Computed values

Compound, Symmetry, System, Theory, net spin moment [μB per atom]
VInF3, Pm-3m, -1% biaxial strain in the (111) plane, r²SCAN, 0.00
NdNi4Ag, F-43m, -, OFR2, 0.30